First-principles data

Formula; Space group; Case; Functional; Remark; Result
corundum V2O3; R-3c; -1% biaxial strain in the (11-20) plane; DFT (r2SCAN); doubtful; "energy relative to the unstrained cell 0.828 meV/atom; mean in-plane stress, positive in tension -1.669 GPa"
monoclinic SnMg₃SrN₄; Cm; +2.25% equibiaxial strain in (001), other strain components zero; rMS-RPBEl; -; "energy relative to the unstrained cell 8.857 meV/atom; mean in-plane stress, positive in tension 4.503 GPa"
trigonal ScAcTeO₆; P312; under uniaxial strain of +2% in the [0001] direction, other dimensions fixed; DFT (r2SCAN); -; "energy relative to the unstrained cell 2.840 meV/atom; uniaxial stress, positive in tension 3.066 GPa"
wurtzite MgSe; P63mc; +2.25% uniaxial strain along [1-100]; DFT (r2SCAN); -; "energy relative to the unstrained cell 2.018 meV/atom; uniaxial stress, positive in tension 1.127 GPa"
orthorhombic CdMg₂Se₂Te; Cmc2₁; -1% axial strain in the [100] direction; WC; -; "energy relative to the unstrained cell 0.347 meV/atom; uniaxial stress, positive in tension -0.384 GPa"
S; P3221; +1.5% uniaxial strain along [0001]; r²SCAN+D3(BJ); -; "energy relative to the unstrained cell 2.313 meV/atom; uniaxial stress, positive in tension 2.079 GPa"
tetragonal PbTe₂; I4/mcm; strained +4.5% in shear between [110] and [001]; GFN1-xTB (tight binding); -; "energy relative to the unstrained cell 10.08 meV/atom; shear stress 2.589 GPa"
stishovite (SiO2); P42/mnm; -2% uniaxial strain along [100]; DFT (r2SCAN); -; "energy relative to the unstrained cell 3.670 meV/atom; uniaxial stress, positive in tension -7.170 GPa"